Computed values

HSE06 on r2SCAN+rVV10 geometries run on wurtzite GaN with Mg on 25% of the cation sites and Zr on 25% of the cation sites, stress-free, one quasi-random Ga24Mg12Zr12N48 cell, uniform polarization reversal through the layered hexagonal structure finished: theoretical energy gap (at the transition state) = 2.3 eV
HSE06 on r2SCAN+rVV10 geometries run on polar orthorhombic (Pca21) HfO2 with Gd on 12.5% of the cation sites and Nb on 12.5% of the cation sites, stress-free, one quasi-random Hf24Gd4Nb4O64 cell, lowest unconstrained path found for polarization reversal in 32 formula units (remark: 4f levels left out) finished: theoretical energy gap (at the transition state) = 4.7 eV
HSE06 on r2SCAN+rVV10 geometries run on Y–Ti co-doped polar o-phase ZrO2 (Pca2_1) with Y on 6.25% and Ti on 3.12% of cation sites, compensated by vacancies on 1.56% of O sites, zero pressure, single Zr29Y2TiO63 SQS realization, uniform (no nucleation or domain walls) switching through the tetragonal phase finished: theoretical energy gap (at the transition state) = 4.5 eV
HSE06 on r2SCAN+rVV10 geometries run on rutile TiO2 with 2 Al_Ti and 1 V_O per 16-f.u. cell, lowest arrangement found, (110) film strained 50% of the way to the lattice of MoO2, space group Cm (remark: not checked against measurements; the rutile cell can't hold a distortion that may lower it; for one orientation of the dopants) finished: theoretical energy gap = 3.5 eV